## Ti3Mo2Si3C (space group No. 193), face: (0 0 1)
a learned potential, on slabs that it relaxed and DFT didn't results
mean surface energy γ of the equilibrium morphology (slabs relaxed by ML force field, not by DFT): 2.72 J/m^2
Wulff area fraction of the main facet family from slabs relaxed with a machine-learning potential but not with DFT: 36 %
Wulff shape flatness (MLIP-relaxed slabs, no DFT relaxation): 1.02
elongation of the Wulff construction from slabs optimized with a machine learning interatomic potential but not with DFT: 1
Wulff shape sphericity (MLIP-relaxed slabs, no DFT relaxation): 0.97
area fraction of {001} facets in the Wulff shape (MLIP-relaxed slabs, no DFT relaxation): 3 %

## KY2Au4 (space group No. 139), (001) face
DFT-r2SCAN results
surface formation energy: 0.39 J/m^2

## Ba3Sr3Be2O8 (space group No. 174)
DFT-r2SCAN results
V/N: 16.7 Å3/atom

## La2AgPd5S8 (space group No. 47)
DFT-PBEsol results
calculated VBM–CBM gap: 0.00 eV

## Y2GeS4 (space group Fd-3m)
DFT-HSE06 results
calculated VBM–CBM gap: 1.87 eV

## rock-salt scandium monosulfide, compare: structure
RPBE against the same structure relaxed again results
E − E_ref (RPBE, ref: lower-energy structure in the trial report): 19 meV atom⁻¹

## MgTiTa2N4 (space group No. 164)
DFT-r2SCAN results
density: 10.05 g/cm3
E_hull (compound itself excluded from the hull): 34 meV atom⁻¹
atomization energy per atom: 6.69 eV per atom
DOS at the Fermi level: 0.14 per eV per atom

## Ni3ZnN (space group No. 221), (111) face, nonmagnetic calculation
DFT-PBEsol results
work function φ: 5.46 eV

## Sc7GaN7 (space group P3m1)
DFT-r2SCAN results
V/N: 11.9 Å3/atom

## CaCdHf2O6 (space group R3)
DFT-r2SCAN results
density: 7.80 g/cm3
E_hull (compound itself excluded from the hull): 22 meV atom⁻¹
atomization energy per atom: 6.49 eV per atom

## MnSnO4 (space group No. 60)
r2SCAN+rVV10 results
V/N: 10.4 Å3/atom

## Al23SnB8N32 (space group No. 1)
DFT-r2SCAN results
V/N: 9.8 Å3/atom

## Cd15Zn16AlPTe31 (space group No. 1), (011) face
DFT-r2SCAN results
surface formation energy: 0.28 J/m^2

## La2GaSe (space group Cmcm)
DFT-r2SCAN results
enthalpy of formation: -1.47 eV per atom

## wolframite-type gallium tantalate (space group No. 13), elements: metals
DFT-r2SCAN results
E_form of the lowest-energy stoichiometric antisite pair: 1.00 eV

## Sr4PdO5 (space group No. 87)
r2SCAN+rVV10 results
total magnetic moment per atom: 0.00 μB/atom

## A15 Mo3Ga, (221) face
DFT-r2SCAN results
surface formation energy: 3.03 J/m^2

## Bi23MoAs8Te24 (space group No. 8)
r2SCAN+rVV10 results
bulk modulus: 29 GPa

## TlSr2InV2O10 (space group No. 2)
DFT-HSE06 results
calculated direct band gap: 4.13 eV

## K8Sr8PbSn7HCl38F (space group P1)
r2SCAN+rVV10 results
V/N: 26.3 Å3/atom

## BaAu2O4 (space group No. 62)
DFT-r2SCAN results
density: 7.89 g/cm3
E_hull (compound itself excluded from the hull): 139 meV atom⁻¹
atomization energy per atom: 3.97 eV per atom

## MgPtCl4 (space group No. 65), (130) face
DFT-r2SCAN results
surface formation energy: 0.00 J/m^2

## Hf3O (space group No. 167)
DFT-r2SCAN results
enthalpy of formation: -1.46 eV per atom

## CaCoSi (space group No. 129)
DFT-r2SCAN results
calculated VBM–CBM gap: 0.00 eV

## Ac5InAs4 (space group No. 63)
r2SCAN+rVV10 results
total magnetic moment per atom: 0.00 μB/atom

## Nb6Pd16Al7 (space group Fm-3m)
DFT (LDA) results
modulus of rigidity: 68 GPa
Young's modulus E: 184 GPa

## MnNi (space group No. 129)
r2SCAN, for its lowest face results
γ_s: 1.75 J/m^2
work function: 3.67 eV

## Ba2SrO3 (space group No. 62)
DFT-HSE06 results
calculated VBM–CBM gap: 3.65 eV

## Al2Hf5N3 (space group No. 166), (01-15) face
DFT-r2SCAN results
work function φ: 3.67 eV

## NaGdCd10O8S4 (space group P1)
DFT-r2SCAN results
density: 5.68 g/cm3
E_hull (compound itself excluded from the hull): 147 meV atom⁻¹
atomization energy per atom: 3.34 eV per atom

## CuZn2InSe4 (space group No. 121)
DFT-r2SCAN results
V/N: 23.6 Å3/atom

## Cu2CdSnTeSe3 (space group Cm)
HSE06+D3 results
calculated direct band gap: 0.75 eV
calculated energy gap including spin-orbit interaction: 0.65 eV
density: 6.03 g/cm3
E_hull (compound itself excluded from the hull): 10 meV atom⁻¹